Computed values

PET-OMat-S (machine-learned potential) run on intermetallic SrMg₆Ga₂ (No. 123) finished: elastic stiffness constant C44 = 27.95 GPa, Poisson's ratio (Hill) = 0.262, longitudinal sound velocity vl (polycrystalline) = 4.757 km/s, speed of sound (shear waves, polycrystal) = 2.700 km/s, Debye temperature (elastic) = 310.6 K
HSE06 run on In₂Ga₂Sb₃As (No. 156), -3% isotropic strain within the (0001) plane finished: calculated VBM–CBM gap = 0.00 eV
PBEsol run on intermetallic ScRhCuMg (No. 216) finished: volume = 15.6 Å³ per atom
PBEsol run on intermetallic VPd₂Pt (No. 123), -1.6% isotropic strain within the (100) plane finished: DOS within ~0.2 eV of EF = 1.058 states/eV per atom, Fermi velocity averaged over the Fermi surface = 2.399 10⁵ m/s, spin polarization around the Fermi energy = 84.37 %, largest on-site spin moment = 1.313 μB, strain energy per atom = 7.599 meV per atom, average in-plane stress (tensile positive) = -5.430 GPa
PBEsol run on intermetallic Sc₅Rh (No. 12) finished: Debye temperature (elastic) = 352.0 K
PBEsol run on AgGa₃As₂Se₂ (No. 115), +1.2% isotropic strain within the (110) plane finished: volume = 23.8 Å³ per atom
HSE06 run on Ag2GeS2Te (Cmc21) finished: calculated direct band gap = 1.429 eV
r2SCAN run on intermetallic ZrPtGa₂ (No. 63) finished: calculated VBM–CBM gap = 0.00 eV